Calculated properties

Compound, Space group, Method, Atomic volume [Å^3/atom]
TiMoSi₂, #8, DFT (r2SCAN), 14.2